With PET-OMat-S (machine-learned potential), we obtain for Ti₂CoCu (P4/mmm, No. 123) a cell volume per atom of 13.8 Å³/atom.

With PBEsol, we obtain for Al₃B₂As₅ (R3m, No. 160) a CBM effective mass of 0.23 m_0.

Calculations on VTeO₃F (P2₁/m, No. 11) with PBE+U yield a heat of formation of -2.12 eV per atom.

Calculations on KCo₂Ga₉ (P6/mmm, No. 191) with LDA yield a N(E) within ~0.4 eV of E_F of 0.247 states/eV per atom.

Calculations on Li₃La (Pm3̄m, No. 221) with PBE (remark: without LO-TO splitting) yield a highest optical phonon frequency at Γ of 266 1/cm.

With rev-vdW-DF2, we obtain for Ba3SeTe2 (P-6m2) a cell volume per atom of 41.4 Å³/atom.

With PET-OMAD-S (machine-learned potential), we obtain for YSc₄In₂N₇ (R3m, No. 160) ((112̄0) plane strained biaxially by -1%) a cell volume per atom of 11.8 Å³/atom.

With RPBE, we obtain for ordered Sc₀.₅Al₀.₅N (Cm, No. 8) (in the ScGaN₂ lattice) a computed VBM–CBM gap of 3.04 eV.

Calculations on MnFe3 (P4/mmm) (+2% biaxial strain in the (110) plane) with PBE yield a N(E) within ~0.2 eV of E_F of 1.144 states/eV per atom, a ⟨v_F⟩ of 2.550 10⁵ m/s, a spin polarization P close to the Fermi level of 49.82 %, a largest local magnetic moment (spin contribution) of 2.170 μ_B, a strain energy per atom of 6.541 meV atom⁻¹ and a direction-averaged in-plane stress σ_ip (positive for tension) of 4.772 GPa.

With HSE06@PBE, we obtain for RbSr₂AsI₂ (P6̄m2, No. 187) a computed lowest direct bandgap of 1.519 eV.

With PBEsol, we obtain for LaYO₃ (lanthanum yttrium oxide) (P3m1, No. 156) ((0001) plane strained biaxially by +1%) a strain along the (0001) plane normal of -1.193 %.

Calculations on ordered Hg₀.₅Cd₀.₅S₀.₅Te₀.₅ (R3m, No. 160) (at a pressure of 2 GPa) with RPBE yield a cell volume per atom of 31.1 Å³/atom.

Calculations on B₆N₅P (R32, No. 155) (at a pressure of 1 GPa) with GFN1-xTB (tight binding) (remark: doubtful) yield a harmonic mean of the directional hole effective masses of 0.698 m_0.

With r2SCAN, we obtain for VPtNi (Pmmm, No. 47) a computed VBM–CBM gap of 0.00 eV.

With PBEsol, we obtain for ordered Ta₀.₇₅Nb₀.₂₅C (P2/c, No. 13) a density ρ of 12.95 g/cm^3, a mean NN distance of 2.211 Å, a lattice parameter a of 5.446 Å, a lattice parameter b of 6.275 Å, a cell length c of 5.445 Å and a lattice parameter β (conventional cell) of 109.6 °.

With SevenNet-0 (machine-learned potential), we obtain for ordered AlSb₀.₇₅P₀.₂₅ (Amm2, No. 38) (Ima2 atomic arrangement) a cell volume per atom of 27.4 Å³/atom.